[BEEF-vdW] (111) MgGa3 surface in Pm-3m, No. 221, film 7.2 angstroms in thickness (remark: doubtful: the k-mesh, or the interpolation on it, may be too coarse): mean density of states in a window of roughly ±0.2 eV centred on E_F = 0.494 states/eV per atom
[rVV10] MgFeIr2 in Fm-3m, (110) surface, 8.5 Å film: mean density of states in a window of roughly ±0.2 eV centred on E_F = 0.985 states/eV per atom, degree of spin polarisation around E_F = 10.80 %, maximum spin magnetic moment on a single atom = 2.964 Bohr magnetons, MCA energy (positive for easy-axis anisotropy) = 1.166 meV atom⁻¹, magnetocrystalline anisotropy energy per unit film area (positive for an easy axis) = 11.21 mJ/m², m_L (most magnetic element) = 0.146 Bohr magnetons
[HSEsol] (101) V3Cr2Ru surface in P4/mmm, No. 123, film 8.3 angstroms in thickness: mean density of states in a window of roughly ±0.2 eV centred on E_F = 0.475 states/eV per atom
[MS-B86bl] Li3PrSb2 in P-3m1, No. 164: mean density of states in a window of roughly ±0.2 eV centred on E_F = 0.689 states/eV per atom, degree of spin polarisation around E_F = 96.32 %, maximum spin magnetic moment on a single atom = 1.986 Bohr magnetons